Simulation summary

Q: What does DFT-r2SCAN give for rhombohedral Ga2Co6Mn3Ge6 (space group R-3m, #166)?
A: The volume is 13.8 Å³ per atom.

Task: estimate the DFT-r2SCAN result for tetragonal AlFe6Si (space group P4/mmm, #123).
Answer: energy of formation -0.18 eV per atom

Q: What does a learned potential, which relaxed it where DFT didn't give for tetragonal AlHgLaTe4 (space group I-4, #82)?
A: The volume, as a learned potential alone relaxes it is 31.33 Å³ per atom, the formation energy, as a learned potential alone relaxes it is -0.845 eV per atom and the energy above rivals, as a learned potential alone relaxes it is 98 meV per atom.

Task: estimate the DFT-r2SCAN result for hexagonal TcNbB (space group P-62m, #189).
Answer: volume 12.4 Å³ per atom

Q: What does DFT-r2SCAN give for hexagonal Be2Rh3La (space group P6/mmm, #191)?
A: The energy of formation is -0.69 eV per atom.

Task: estimate the DFT-r2SCAN result for trigonal AlPt3O2 (space group P-3m1, #164).
Answer: net moment 0.00 μB per atom

Q: What does DFT-r2SCAN give for rhombohedral Pt5CeSb (space group R-3m, #166)?
A: The largest atomic moment is 0.80 μB, the magnetisation is 0.00 T and the size of the spin polarisation at Fermi level is 0.0 %.

Task: estimate the a learned potential, on a structure that the potential relaxed and DFT didn't result for LiCuGe (space group Cmcm).
Answer: volume by a learned potential, on a structure that it relaxed and DFT didn't 13.57 Å³ per atom, formation energy by a learned potential, on a structure that it relaxed and DFT didn't -0.183 eV per atom and energy above rivals by a learned potential, on a structure that it relaxed and DFT didn't 56 meV per atom

Q: What does DFT-PBE give for tetragonal Cu5Ir4W (space group P4/mmm, #123)?
A: The density is 15.70 g/cm³, the energy above competing phases is 27 meV/atom, the cohesive energy is 5.65 eV/atom and the states at Fermi level is 0.48 per eV per atom.

Task: estimate the HSE06+D3 result for LaBiS3 (space group Pnma).
Answer: energy of formation -1.49 eV per atom

Task: estimate the HSEsol result for NaAgSnSe2 (space group P-3m1).
Answer: calculated band gap 0.00 eV

Q: What does r2SCAN+U give for monoclinic Mn3Ag2O8 (space group C2, #5)?
A: The volume is 11.4 Å³ per atom.

Q: What does DFT-r2SCAN give for α-lithium iridate (space group C2/m, #12)?
A: The net moment is 0.00 μB per atom.

Task: estimate the r2SCAN+rVV10 result for CuAs2F7 (space group Cm).
Answer: net moment 0.00 μB per atom

Q: What does DFT-r2SCAN give for rhombohedral BeSnB2O6 (space group R-3, #148)?
A: The calculated band gap is 4.64 eV.

Task: estimate the G₀W₀@r2SCAN result for orthorhombic GaHo3S6 (space group Cmc21, #36) (remark: 4f levels left out).
Answer: calculated excess of the least direct gap over the band gap by G0W0, before the exciton 0.02 eV

Q: What does an optimally tuned hybrid with spin-orbit coupling give for hexagonal RbPF6 (rubidium hexafluorophosphate) (space group P63mc, #186)?
A: The calculated band gap is 14.55 eV.

Q: What does PBEsol+DMFT at 600 K, paramagnetic give for CdI2-type vanadium(II) chloride (space group P-3m1, #164) (double counting: following, kelvin: 600)?
A: The paramagnet's largest lasting local moment along one axis by DMFT is 3.0 μB and the largest instantaneous local moment along one axis by DMFT is 3.05 μB.

Q: What does r2SCAN+rVV10 give for monoclinic NH4FeS2 (space group C2/c, #15)?
A: The largest atomic moment is 3.24 μB, the magnetisation is 0.00 T and the lead of parallel spins over the best other order is -556 meV per magnetic atom.

Task: estimate the r2SCAN+rVV10 result for tetragonal Bi2Tl3O4Cl3 (space group P4/mmm, #123).
Answer: bulk modulus 55 GPa

Task: estimate the r2SCAN+rVV10 result for tetragonal Ru2LaAs2 (space group I4/mmm, #139).
Answer: shear modulus 59 GPa and Young's modulus 150 GPa

Task: estimate the r2SCAN+U result for Ca4MgO5 (space group R-3m).
Answer: volume 12.9 Å³ per atom

Q: What does DFT-r2SCAN give for tetragonal BiTaO4 (bismuth tantalate) (space group I41/amd, #141)?
A: The density is 7.98 g/cm³, the energy above competing phases is 185 meV/atom and the cohesive energy is 5.81 eV/atom.
Measurements on BiTaO4 (phase not stated) find a density of 9.149 g/cm³ (from XRD lattice parameters).

Task: estimate the G0W0 with spin-orbit coupling result for TlPbBrCl2 (space group Cmcm).
Answer: calculated band gap 3.61 eV